ring-opening reaction of cyclo[CH(O)CHCHCHCH]* to adsorbed CHCHCHCH(CH)O over Mo(111) was studied in optB88-vdW//rev-vdW-DF2 (remark: the same calculation in rev-vdW-DF2 missed its lab check), where its intrinsic activation energy of the surface step, from the adsorbed reactant equals 0.98 eV.

Within RPBE//rev-vdW-DF2, cyclo[CH(SiI3)CHCHCHCH](ads) → cyclo[CH(SiI2)CHCHCHCH](ads) + I(ads) on the Si-terminated (111) surface of C54-TiSi2 (remark: the barrier may be too low, as DFT didn't follow the whole path; the reactant is unbound in this method, so this means little) is found to have an intrinsic activation energy of the surface step, from the adsorbed reactant of 0.66 eV.

Within RPBE//rev-vdW-DF2, Mo(NH2)(CO)5* → Mo(CO)5* + NH2* on the Mo/N-terminated β-Mo2N(001) surface is found to have an intrinsic activation energy of the surface step, from the adsorbed reactant of 0.63 eV.

Within optB88-vdW//rev-vdW-DF2, the reaction Ru(CH2CHCHCH2)(PhEt)* → Ru(PhEt)* + CH2CHCHCH2* on Ru(0001) precovered with 0.6 PhEt per nm² (1.59 nm² cell, PhEt: ethylbenzene) (remark: the same calculation in rev-vdW-DF2 missed its lab check on clean surfaces' barriers; DFT didn't follow the whole path) is found to have an intrinsic activation energy of the surface step, from the adsorbed reactant of 0.45 eV, an apparent activation barrier, referenced to the gas-phase reactant of -2.29 eV and a ΔΔE_TS (covered − clean, each vs. gas phase) of 0.37 eV.

Within optB88-vdW//rev-vdW-DF2, the reaction iPr-dad* → CH3CH(CH3)NCHCNCH(CH3)CH3* + H* on Si-terminated CoSi2(111) (iPr-dad: 1,4-diisopropyl-1,4-diazabutadiene) (remark: the same calculation in rev-vdW-DF2 missed its lab check; the barrier may be too low, as DFT didn't follow the whole path) is found to have an intrinsic activation energy of the surface step, from the adsorbed reactant of 0.62 eV and an apparent activation barrier, referenced to the gas-phase reactant of -1.93 eV.

Within RPBE//rev-vdW-DF2, CCH2CH2CCCHCHC(a) → CCH2CH2C(a) + CCHCHC(a) on oxygen-precovered iridium (111) at 5.8 O nm⁻² (1.03 nm² of surface per periodic cell) (remark: the layer rearranges into a higher form than its reference, and a lower one may exist; the barrier may be too high, as the path starts above the reactants' lowest state) is found to have an intrinsic activation energy of the surface step, from the adsorbed reactant of 1.53 eV.

Within r2SCAN+rVV10//rev-vdW-DF2, decomposition of adsorbed CH3C(C)(CH2)NH2 to adsorbed CH3C(CH2)NH2 and adsorbed atomic carbon on the Co(0001) surface (remark: the same calculation in rev-vdW-DF2 missed its lab check) is found to have an intrinsic activation energy of the surface step, from the adsorbed reactant of 0.75 eV.

Within optB88-vdW//rev-vdW-DF2, the reaction B2* → 2 B* on Al/Co-terminated CoAl(110) (remark: the same calculation in rev-vdW-DF2 missed its lab check; the surface itself rearranges; the saddle has no imaginary mode on a rigid slab) is found to have an intrinsic activation energy of the surface step, from the adsorbed reactant of 0.24 eV.